Calculations on interstitial Si in TiSi2 [Fddd] (with a the shortest axis and c the longest) with RPBE + dilute-defect thermodynamics (remark: not checked against measurements; a host atom left its site as it relaxed) yield an effective defect formation energy in the stoichiometric compound at low temperature of 2.35 eV.

With r2SCAN + dilute-defect thermodynamics, we obtain for the silicon self-interstitial in HfSi2 [Cmcm, no. 63] (remark: not checked against measurements) an effective defect formation energy in the stoichiometric compound at low temperature of 3.62 eV.

With RPBE + dilute-defect thermodynamics, we obtain for silicon on the ruthenium site in Ru2Si [Pnma, no. 62] (Ru site, Wyckoff 4c, nearest neighbor Si, dNN = 2.44 Å) (remark: not checked against measurements) an effective defect formation energy in the stoichiometric compound at low temperature of 1.17 eV.

With PBEsol + dilute-defect thermodynamics, we obtain for Ru on Al's site in Ru2Al3 [I4/mmm] (the 4e Al site) (remark: not checked against measurements; it's magnetic in only some functionals) an effective defect formation energy in the stoichiometric compound at low temperature of 1.83 eV.